First-principles data

[ωB97M-V//ωB97X-D3(BJ)] gas-phase dissociative electron attachment e⁻ + GeF4(SMe2) → GeF3(SMe2)⁻ (as loosely held pieces) + F (remark: not checked against measurements): thermodynamic threshold energy at 0 K = 1.45 eV
[r2SCAN+rVV10] clean W(110), reaction BuNH2 → C4H10N* + H* (by C-H scission; BuNH2 = butylamine), in-plane cell area 1.13 nm² (remark: not checked against measurements): annealed-surface reaction energy, separated reactants to adsorbed products = -2.43 eV
[LC-ωPBE-D3(BJ)/SMD//B3LYP-D4] H3PO4 attack on a Ga(OH)2(H2O)-AsH2 cluster representing GaAs with Ga–As bond rupture in aqueous medium, with 4 extra explicit water molecules and 1 M etchant, route where the new group first attaches to the metal (remark: this method missed its lab check; the metal has fewer neighbors than in many solids, so may react far more easily than its film; the metal may hold too few waters; ωB97M-V's barriers on metals are below measured ones): Gibbs energy of activation at 25 °C taken as the largest increase from the reactants or any preceding minimum = 64.7 kJ mol⁻¹, decadic logarithm of the Eyring–Polanyi rate per bond in s⁻¹ at 25 °C with etchant at 1 mol dm⁻³ = 1.5
[ωB97X-D3(BJ)] gaseous WOF2, name: difluorooxotungsten: ZPE = 0.194 eV